Simulation summary

Within optB88-vdW, Al2ZnZr [P4/mmm, #123] (remark: doubtful) is found to have a mean Fermi velocity of 8.038 10⁵ m/s.
SnCuMg2 [F-43m, #216] was studied in rev-vdW-DF2 (remark: doubtful), where its mean Fermi velocity equals 10.18 10⁵ m/s.
SnMg [Pm-3m, #221] (on the lattice of InSn) was studied in DFT (r2SCAN) (remark: doubtful), where its mean Fermi velocity equals 12.79 10⁵ m/s.
Within DFT (r2SCAN), Li2PtCa [P4/mmm, #123] (on the lattice of CaPtAu2) (remark: doubtful) is found to have a mean Fermi velocity of 5.306 10⁵ m/s.
Within DFT-PBEsol, AlCdPt2 [P4/mmm, #123] (remark: doubtful) is found to have a mean Fermi velocity of 7.663 10⁵ m/s.
Within DFT (LDA), Ag2GeSn [P4/mmm, #123] (remark: doubtful) is found to have a mean Fermi velocity of 9.989 10⁵ m/s.
PtW [Pmma, #51] (on the lattice of VPt) was studied in hybrid DFT (HSE06), where its mean Fermi velocity equals 6.536 10⁵ m/s.
beta-ZrSi was studied in LAK (remark: doubtful), where its mean Fermi velocity equals 5.038 10⁵ m/s.
RhMnHf2 [P4/mmm, #123] was studied in hybrid DFT (HSE06) (remark: doubtful), where its mean Fermi velocity equals 5.967 10⁵ m/s.
Within WC, Ta3Si [I4/mmm, #139] (remark: doubtful) is found to have a mean Fermi velocity of 3.020 10⁵ m/s.
Within OFR2, AgSb2 [P-3m1, #164] (remark: doubtful) is found to have a mean Fermi velocity of 9.121 10⁵ m/s.
La2YCd [P4/mmm] was studied in SCAN+rVV10, where its mean Fermi velocity equals 2.725 10⁵ m/s.